Computed values

Formula; Space group; Case; Functional; Remark; Result
Rb₂ZnCuCl₆; P3̄m1; -; r²SCAN; -; formation energy per atom -1.52 eV per atom
Mg₂NiCd₂Zn; F222; +2% [100] uniaxial strain, lateral dimensions fixed; r²SCAN; -; "DOS within ~0.4 eV of EF 0.292 states/eV per atom; elastic strain energy 1.600 meV/atom; uniaxial stress (+ tensile, − compressive) 1.847 GPa"
Pb₂GaNbO₆; P4/mmm; -; revPBE; -; calculated band gap Eg 1.23 eV
ordered GeSe₀.₅Te₀.₅; P4/mmm; pressurized to 1.5 GPa; LDA; -; atomic volume 22.8 Å^3/atom
WTa; Cmmm; -; r²SCAN; -; calculated band gap Eg 0.00 eV
WMo3S5Se3; Cm; -1.5% biaxial strain in the (100) plane; GFN1-xTB (tight binding); doubtful: it relaxed to a cell whose proportions differ from the given one's by over 8%; "elastic strain energy 4.854 meV/atom; average of the two in-plane principal stresses (tension taken as positive) -2.916 GPa"
wurtzite GaN; P63mc; +1.5% biaxial strain in the (0001) plane, other dimensions held; Tersoff (force field); -; "elastic strain energy 7.744 meV/atom; average of the two in-plane principal stresses (tension taken as positive) 7.034 GPa"
InGaAl2O6; R3; at 7.5 GPa; MACE-MPA-0 (machine-learned potential); -; atomic volume 9.7 Å^3/atom
BaAg₂ZrTe₄; Cmm2; pressurized to 4 GPa; GGA-PBE; -; calculated direct band gap 1.063 eV
Li2TaSbO6; R3; at 12 GPa; GGA-PBE; -; low-frequency dielectric constant 19.8
ordered Zn₀.₅Cd₀.₅Te; P4̄m2; pressurized to 3 GPa; GGA-PBEsol; -; calculated band gap Eg 1.15 eV
Fe₅Co₄Ni; R3̄m; under biaxial strain of +2.25% in the (0001) plane; GGA-PBEsol; doubtful: the average over energy may be far from the value at the Fermi level itself, and can even change the other way; "DOS within ~0.2 eV of EF 1.022 states/eV per atom; electron spin polarization in an energy window around EF -70.74 %"